Simulation summary

Task: estimate the rev-vdW-DF2 result for cyclo[CH(SiCl)CHCHCHCH] adsorbed on Si/Ti-terminated C54-TiSi2(131) (axes a < b < c) (remark: this method missed its lab check; some starts fell apart, so it may be short-lived).
Answer: formation energy w.r.t. HCl(g) + SiH4(g) + CH4(g) + H2(g) 2.96 eV

Q: What does DFT-HSE06 give for H interstitial in 2:1:2 (In:Ga:Zn) amorphous In-Ga-Zn oxide (mean over 5 sites with 2 Zn around the site, Fermi level at the conduction band minimum, against ½H2) (remark: a learned potential made the glass; not checked against measurements)?
A: The E_f (q = -1, hydride only at q = -1) is 1.28 eV.

Task: estimate the RPBE//rev-vdW-DF2 result for CH2C(O)O adsorbed on Ni(111) (remark: the same calculation in rev-vdW-DF2 missed its lab check).
Answer: ΔEf (vs. CH4(g), H2O(g), H2(g)) 3.98 eV

Task: estimate the DD-PBE0 result for substitutional N on the O site in amorphous In-Ga-O (In:Ga = 3:1) (EF at CBM, vs. ½N2 and ½O2, original O-site coordination: 1 Ga (1.93 Å) + 3 In (2.14, 2.16, 2.27 Å)) (remark: a learned potential made the glass; not checked against measurements, and a related check on crystals missed; one site in one model).
Answer: formation energy in charge state +1 5.25 eV and formation energy in charge state -1 3.40 eV

Task: estimate the RPBE//rev-vdW-DF2 result for MoO((CH3)3CN) on the (321) surface of molybdenum (remark: the same calculation in rev-vdW-DF2 missed its lab check).
Answer: formation energy w.r.t. Mo(s) + CH4(g) + NH3(g) + H2O(g) + H2(g) 1.63 eV

Task: estimate the optB88-vdW//rev-vdW-DF2 result for Si(CH3)2(CHCH2)/Cu(111) (remark: the same calculation in rev-vdW-DF2 missed its lab check).
Answer: ΔEf (vs. CH4(g), SiH4(g), H2(g)) 2.03 eV

Q: What does DFT-r2SCAN give for substitutional F on the O site in amorphous In-Ga-O (In:Ga = 1:5) (O site, pre-defect bonds to Ga of 1.85/1.87/1.95 Å, EF = EC, vs. ½F2 and ½O2) (remark: a learned potential made the glass; not checked against measurements; one site in one model; may include the glass's own relaxation)?
A: The formation energy in charge state +1 is -0.53 eV.

Task: estimate the rev-vdW-DF2 result for CCHCHC(C)CHC/Rh(211) (remark: this method missed its lab check).
Answer: reaction energy of formation from gaseous CH4 and gaseous H2 6.85 eV